{"formula": "gas-phase dissociation CF3CF2CHF2 → n-C3F7 + H", "case": "parent molecule: 1,1,1,2,2,3,3-heptafluoropropane", "xc": "r2SCAN-D4//ωB97X-D3(BJ)", "remark": "not checked against measurements", "bond dissociation energy D_0 [eV]": 4.08}
{"formula": "180° polarization domain wall on the (010) plane of orthorhombic HfO2 (space group No. 29, Pca2_1)", "case": "wall model: tetragonal pattern reversed, polar layers in register (local Pbca symmetry), ε_biaxial = -1% across the polar axis", "xc": "r2SCAN+rVV10", "remark": "not checked against measurements", "domain wall energy density [mJ/m²]": -58.6, "wall-migration energy barrier for a single step of the entire wall, with O moving across the cation plane [mJ/m²]": 225.6, "change in polarization across the wall, with oxygen crossing the cation plane [μC/cm2]": 134.8, "dilatation normal to the domain wall [pm]": -3}
{"formula": "reaction Mo((CH3)3CN)2Cl2* → Mo((CH3)3CN)Cl2* + (CH3)3CN* on Mo(110)", "xc": "harmonic transition-state theory on rev-vdW-DF2", "remark": "this method missed its lab check on barriers; a bond is so stretched that an adsorbate may be little more than its pieces; the barrier may be far too high, as the path may not begin at the reactant's lowest pose; it probably has a faster way to split; further bonds break past the saddle", "common logarithm of the rate constant of the back reaction in s⁻¹ per site, at 300 °C and unit coverages": 3.1}
{"formula": "NbCl5 adsorbed on bare α-Al2O3(0001)", "case": "coverage 0.73 per nm², intact", "xc": "r2SCAN+rVV10", "remark": "at best metastable, as a reacted form is lower in r2SCAN+rVV10", "length of the shortest adsorbate-to-surface Nb-O bond [Å]": 2.13, "length of the shortest adsorbate-to-surface Cl-Al bond [Å]": 2.19, "largest-magnitude change in Nb-Cl bond length on adsorption (signed) [Å]": 0.313}